Simulation summary

Al2B3As5 [R3m], (11-20) surface, 5.4 Å film / PBEsol (remark: doubtful: the gap is so narrow that the bands may be crossed or inverted) / calculated smallest direct gap 0.212 eV